Task: estimate the RPBE//rev-vdW-DF2 result for CH2C(C)CH2 adsorbed on Al/Cu-terminated η2-CuAl(001) (axes b < c < a) (remark: the same calculation in rev-vdW-DF2 missed its lab check).
Answer: formation energy (against CH4(g) and H2(g)) 5.50 eV

Task: estimate the HSE06 hybrid DFT result for the (Sc_Hf + V_O) complex in monoclinic HfO2 in No. 14 (charge +2, spin 1/2, on the O site with 3 Hf at a mean 2.08 Å, about C1 symmetry, nucleus: O with 1 Sc at 2.17 Å and 2 Hf at 2.19 to 2.31 Å, with the most spin).
Answer: net p spin on the atom (in its PAW sphere) 0.631 electrons

Task: estimate the r2SCAN meta-GGA result for the (Mg_C + C_i) complex in cubic diamond (C) (charge -1, C1 but nearly Cs symmetry, atom: the defect's C, with 4 C and 1 Mg as neighbours).
Answer: single-atom (Einstein) wavenumber (stiffest axis, with all other atoms held) 1129 cm-1, single-atom (Einstein) wavenumber (middle axis, with all other atoms held) 962 cm-1 and single-atom (Einstein) wavenumber (softest axis, with all other atoms held) 918 cm-1

Task: estimate the TASK on r²SCAN geometries result for CdS:Cl (wurtzite, P63mc) with Cl_S on 6.25% of the S sublattice, 1.2×10²¹ cm⁻³ (neutral dopants in a periodic supercell, lattice constants fixed at the undoped r2SCAN+rVV10 values, without SOC) (remark: not checked against measurements).
Answer: shift of the valence band edge on doping (aligned at the host's cores) -0.040 eV, spectral weight kept by the valence band edge 87 %, share of the valence band edge on Cl 0.3 %, shift of the conduction band edge on doping (aligned at the host's cores) -0.197 eV, spectral weight kept by the conduction band edge 98 % and share of the conduction band edge on Cl 2.2 %